formula & symmetry & theory & remark & enthalpy of formation [eV/atom] \\
\hline
Sc$_{3}$Fe$_{2}$Au & #123 & PBEsol & - & -0.35 \\
Zr$_{2}$V$_{3}$Mo$_{2}$ & #166 & HSE06 & doubtful: this method may have relaxed the cell to another structure than the given one & 0.15 \\
In3BN3Sb & P3m1 & LDA & doubtful: it includes the strain energy of another functional's geometry & 0.07 \\
CrTaNbN3 & P3m1 & PBEsol & - & -0.95 \\
AgCu$_{2}$Al$_{3}$In & #38 & PBEsol & - & 0.02 \\
W$_{5}$Ir & #65 & LDA & doubtful: it includes the strain energy of another functional's geometry & 0.11 \\
Ti$_{3}$S$_{4}$Te$_{2}$ & #156 & rev-vdW-DF2 & - & -1.23 \\
Hf$_{3}$S$_{2}$Te$_{4}$ & #156 & r²SCAN+D3(BJ) & - & -1.26 \\
Ce2ZrO6 & P-3m1 & PBEsol & - & -3.52 \\
ZnBiP & P3m1 & HSE06 & - & 0.14 \\
Ti$_{3}$WAlCo & #38 & PET-OMat-S (machine-learned potential) & - & -0.25 \\
GaBAs$_{2}$ & #26 & SevenNet-l3i5 (machine-learned potential) & - & -0.06 \\